{"formula": "orthorhombic NbCoTe₂", "sg": "Cmce", "case": "freestanding sheet, 1 layer thick", "xc": "HISS", "calculated energy band gap [eV]": 0.00}
{"formula": "MgYAu₄Zn₂", "case": "(112̄0)-cut slab, slab thickness of about 9 Å", "xc": "HSE06", "calculated energy band gap [eV]": 0.00}
{"formula": "tetragonal PtPd₅Ag₄", "sg": "P4/mmm", "xc": "HSE06", "calculated energy band gap [eV]": 0.00}
{"formula": "Ca3Pt4Ga2", "sg": "C2/m", "case": "(001) surface, 16.9 Å film", "xc": "HSEsol", "calculated energy band gap [eV]": 0.00}
{"formula": "orthorhombic AuAl", "sg": "Pnma", "case": "(0 1 0) face, 8.8 Å thick layer", "xc": "HSE06", "calculated energy band gap [eV]": 0.00, "measured": "bulk AuAl (monoclinic B31, P21/m): band gap = 0 eV (metallic, no gap)"}
{"formula": "HfZrMoZn", "sg": "P4mm", "case": "(110) surface, 4.8 Å film", "xc": "HSE12+SOC", "calculated energy band gap [eV]": 0.00}
{"formula": "MgAgCl3", "sg": "R-3", "xc": "HSE06", "calculated energy band gap [eV]": 4.55}
{"formula": "monoclinic FeRhS₄", "sg": "P2₁/c", "case": "(0 1 0) face, 8.2 Å thick layer", "xc": "r²SCAN", "calculated energy band gap [eV]": 0.00}
{"formula": "La2Pd2SiAs", "sg": "P-6m2", "case": "(11-20) surface, 10.7 Å film", "xc": "optPBE-vdW", "calculated energy band gap [eV]": 0.00}
{"formula": "triclinic SrInBF₆", "sg": "P1", "case": "freestanding sheet, 2-layer slab", "xc": "HSE06", "calculated energy band gap [eV]": 2.81}
{"formula": "Ti3MoCo2Ge3", "sg": "Amm2", "xc": "r2SCAN+rVV10", "calculated energy band gap [eV]": 0.00}
{"formula": "monoclinic TaSn₃S₈", "sg": "C2/m", "xc": "rVV10", "calculated energy band gap [eV]": 0.00}
{"formula": "tetragonal CaCu₉Cd₂", "sg": "P4/mbm", "xc": "r2SCAN+SOC", "calculated energy band gap [eV]": 0.00}
{"formula": "Zr4Pt2Pd2Al3Ga", "sg": "Imm2", "xc": "SG4", "calculated energy band gap [eV]": 0.00}
{"formula": "monoclinic Co₆Cu", "sg": "C2/m", "case": "(0 0 1) face, 14.7 Å thick layer", "xc": "r²SCAN", "calculated energy band gap [eV]": 0.00}
{"formula": "tetragonal SrNiSiN", "sg": "P4/nmm", "xc": "HSE06", "calculated energy band gap [eV]": 0.00}
{"formula": "cubic PtCuAl", "sg": "F4̄3m", "case": "(1 1 0) face, 8.2 Å thick layer", "xc": "PBEsol", "calculated energy band gap [eV]": 0.00}
{"formula": "Sr4In2Ga", "sg": "R-3m", "case": "(10-11) surface, 4.8 Å film", "xc": "HSE06", "calculated energy band gap [eV]": 0.00}
{"formula": "TiTaCN", "sg": "R3m", "case": "(11-20) surface, 4.6 Å film", "xc": "optB88-vdW", "calculated energy band gap [eV]": 0.00}
{"formula": "tetragonal CdZn₂SSe₂", "sg": "I4̄m2", "xc": "PBEsol", "calculated energy band gap [eV]": 1.03}
{"formula": "rhombohedral LiAuH₂", "sg": "R3̄m", "case": "(112̄0) face, 11.0 Å thick layer", "xc": "LDA", "calculated energy band gap [eV]": 0.88}
{"formula": "trigonal WCo₄Al", "sg": "P3̄m1", "case": "(101̄0) face, 12.0 Å thick layer", "xc": "HISS", "calculated energy band gap [eV]": 0.00}
{"formula": "hexagonal ScAl₂", "sg": "P6₃/mmc", "case": "(101̄0) face, 9.2 Å thick layer", "xc": "HISS", "calculated energy band gap [eV]": 0.00, "measured": "bulk ScAl2 (C15 (Cu2Mg type), Fd-3m): band gap = 0 eV (a metal, no gap)"}
{"formula": "Cr8N", "sg": "P42/mnm", "case": "(100) surface, 8.2 Å film", "xc": "HSE12", "calculated energy band gap [eV]": 0.00}
{"formula": "monoclinic ordered In₀.₂Al₀.₈As₀.₆Sb₀.₄", "sg": "C2", "case": "(1 0 0) face, 9.4 Å thick layer", "xc": "r²SCAN", "remark": "doubtful: this method may have relaxed the cell to another structure than the given one", "calculated energy band gap [eV]": 0.54}
{"formula": "cubic CoAl₂", "sg": "Fm3̄m", "xc": "HSE06", "calculated energy band gap [eV]": 0.00}
{"formula": "TaMo6", "sg": "R-3", "case": "(11-20) surface, 17.6 Å film", "xc": "HSE12", "calculated energy band gap [eV]": 0.00}
{"formula": "V₄N₃", "case": "(100)-cut slab, t ≈ 8 Å, outermost V atoms replaced with Nb", "xc": "PBEsol", "calculated energy band gap [eV]": 0.00}
{"formula": "rhombohedral La₃Pd₂Ag", "sg": "R3̄c", "xc": "HSE06", "calculated energy band gap [eV]": 0.00}
{"formula": "monoclinic AlGa₃Se₃S₂", "sg": "Cm", "xc": "r²SCAN", "calculated energy band gap [eV]": 0.00}
{"formula": "cubic YPdNiIn", "sg": "F4̄3m", "case": "(1 1 0) face, 7.0 Å thick layer", "xc": "HSEsol+SOC", "calculated energy band gap [eV]": 0.00}
{"formula": "monoclinic LiMgCl₂Br", "sg": "P2₁/m", "case": "(0 1 0) face, 7.5 Å thick layer", "xc": "PBEsol", "calculated energy band gap [eV]": 5.05}